Within HISS, a lithium gallate(110) slab (I$\bar{4}$2d, tetragonal) (6.3 Å thick layer) is found to have an E$_{vac}$ − E$_{VBM}$ of 8.01 eV.
a HgZn$_4$Te$_5$(100) slab (Imm2, orthorhombic) (4.3 Å thick layer) was studied in DFT-HSE06, where its E$_{vac}$ − E$_{VBM}$ equals 5.83 eV.
The (11-20) surface of LiLuTe2 (R-3m) (10.5 Å film) was studied in r2SCAN+SOC, where its E$_{vac}$ − E$_{VBM}$ equals 4.81 eV.
a BeCdHgS$_3$(11$\bar{2}$0) slab (P3m1, trigonal) (3.9 Å thick layer) was studied in DFT-PBEsol, where its E$_{vac}$ − E$_{VBM}$ equals 6.13 eV.
Within r2SCAN+D3(BJ), a Sr$_2$Sn(001) slab (Pnma, orthorhombic) (10.0 Å thick layer) is found to have an E$_{vac}$ − E$_{VBM}$ of 2.62 eV.
Within TASK, an ultrathin sheet of In$_2$SeS (Pmn2$_1$, orthorhombic) (3L) is found to have an E$_{vac}$ − E$_{VBM}$ of 6.00 eV.
a TlCdInBr$_6$(11$\bar{2}$0) slab (P312, trigonal) (14.0 Å thick layer) was studied in DFT (LDA), where its E$_{vac}$ − E$_{VBM}$ equals 7.09 eV.
a LiAuS$_2$(100) slab (C2/m, monoclinic) (13.4 Å thick layer) was studied in DFT-r2SCAN, where its E$_{vac}$ − E$_{VBM}$ equals 6.19 eV.
Within DFT-PBEsol, the (101) surface of BaGd2PdO5 (P4/mbm) (6.5 Å film) is found to have an E$_{vac}$ − E$_{VBM}$ of 3.95 eV.
Within DFT-r2SCAN, the (001) surface of YWN3 (Cmcm) (12.0 Å film) is found to have an E$_{vac}$ − E$_{VBM}$ of 6.61 eV.
Within optB88-vdW, an ultrathin sheet of Ge$_2$SnF$_8$ (C2/m, monoclinic) (2L) is found to have an E$_{vac}$ − E$_{VBM}$ of 7.38 eV.
Within optB88-vdW, a K$_2$CdSnS$_4$(001) slab (I$\bar{4}$2m, tetragonal) (16.8 Å thick layer) is found to have an E$_{vac}$ − E$_{VBM}$ of 5.89 eV.